First-principles data

YFe4Si2 [P42/mnm], (100) surface, 7.0 Å film by PBEsol → DOS near EF (about ±0.2 eV) 0.884 states/eV per atom, spin polarization P close to the Fermi level -7.13 %, maximum local spin moment 1.826 Bohr magnetons
NiPS(010) slab [No. 14], slab thickness = 5.5 Å by PBEsol → surface energy γ 0.81 J m⁻²
La2Rh3AuGa4 [No. 115], neutral oxygen in an interstitial position, 30-atom simulation cell by SG4 → DOS near EF (about ±0.4 eV) 0.644 states/eV per atom
MgLa2Ge2 [No. 127], neutral germanium-on-magnesium antisite, 30-atom simulation cell by LDA → DOS near EF (about ±0.4 eV) 0.399 states/eV per atom